DFT results

Ta₄N₅ (I4/m, #87), temp. 600 K by r2SCAN (remark: metallic, and in good metals electrons carry most of the heat; by r2SCAN, their part is 9.4 W/(m K) at 300 K; the lattice part leaves out scattering by electrons, so may be too high) -> phonon thermal conductivity along the a axis 6.4 W m-1 K-1, lattice thermal conductivity along the b axis 6.4 W m-1 K-1, κL along c 9.5 W m-1 K-1
MgNiSiO4 (Pnma), at 600 K by r2SCAN+U -> phonon thermal conductivity along the a axis 3.3 W m-1 K-1, lattice thermal conductivity along the b axis 6.1 W m-1 K-1, κL along c 7.0 W m-1 K-1